When the (110) surface of BeGeB2N4 (I-4) is calculated with r²SCAN (remark: may be polar), the E_surf is 2.60 J m⁻².
When a (0001)-oriented trigonal BeBi18CIn4Zr30 surface (P-31m, No. 162) is calculated with r²SCAN, the E_surf is 1.04 J m⁻².